Ga3AlO6 (Cm), +4.5% shear strain between [100] and [010] by WC → hole mass (harmonic mean over directions) 3.417 m_e